DFT results

Compound & Symmetry & Case & Theory & Remark & E_vac − E_CBM [eV] \\
\hline
tetragonal ordered SnTe₀.₂Se₀.₈ & I4, #79 & (130)-oriented surface, terminated by Sn₅TeSe₄ over Sn₅TeSe₄, from the bulk band edges & r2SCAN+rVV10 & - & 3.75 \\
tetragonal Br2 Cu3 O4 Sr2 & I4/mmm, #139 & (112)-oriented surface, terminated by Cu₂O₂ over Sr, from the bulk band edges & HSE06 & - & 2.59 \\
AgGaSeS & I212121 & (110) surface, ending in Se over AgGa, from the bulk band edges & r2SCAN & - & 4.61 \\
monoclinic O6 Se2 Zr1 & P2₁/c, #14 & (010)-oriented surface, terminated by O over O, from the bulk band edges & r2SCAN & - & 2.76 \\
monoclinic Ga1 H8 N4 Na1 & P2₁/c, #14 & (010)-oriented surface, terminated by 2 H (out of N₆H₄) over N (out of NaGaNH₂), 2 H, H, NaGaH₂ (out of NaGaNH₂), H, N₆H₂ (out of N₆H₄), H and NaGaNH₂, from the bulk band edges & r2SCAN+rVV10 & - & 2.34 \\
rhombohedral Ag1 S3 Sn2 Te1 & R-3m, #166 & (01-15)-oriented surface, terminated by half a layer of Sn over 2 S, from the bulk band edges & HSE06 & - & 5.19 \\
monoclinic Ba2 Se4 Ti1 & P2₁/m, #11 & (001)-oriented surface, terminated by Ba over Se, from the bulk band edges & HSE06 & - & 1.95 \\
orthorhombic Ga1 Mg1 O4 V1 & Imma, #74 & (110)-oriented surface, terminated by half a layer of Ga over MgVO₄, from the bulk band edges & r2SCAN+U & - & 3.74 \\
orthorhombic O7 Pr3 Sb1 & Cmcm, #63 & (001)-oriented surface, terminated by 2 O over PrSb, from the bulk band edges & r2SCAN & 4f levels left out & 2.34 \\
Ba3NiNb2O9 & P-3m1 & (01-12) surface, ending in half a plane of O over Ba, from the bulk band edges & r2SCAN+U & - & 2.28 \\
Mg2Ga2S5 & P-3m1 & (0001) surface, ending in S over Ga, from the bulk band edges & HSE06 & - & 3.72 \\
rhombohedral In6 Ir1 O12 & R-3, #148 & (10-11)-oriented surface, terminated by InO₂ over In, from the bulk band edges & r2SCAN & - & 5.57 \\
nowackiite (Cu₆Zn₃As₄S₁₂) & - & (11-20)-oriented surface, terminated by CuS over CuS and S, from the bulk band edges & HSE06 & - & 3.98 \\
rhombohedral Ca2 O16 Zr7 & R-3, #148 & (01-12)-oriented surface, terminated by O over O, O, Zr and Ca, from the bulk band edges & HSE06 & - & 2.63 \\
alpha-MnSe & - & (311)-oriented surface, terminated by half a layer of Se over Mn, from the bulk band edges & r2SCAN & - & 3.69 \\
hexagonal Gd1 O3 Sc1 & P6₃/mmc, #194 & (10-10)-oriented surface, terminated by ScO₂ over Gd₂O₂, from the bulk band edges & r2SCAN & - & 2.15 \\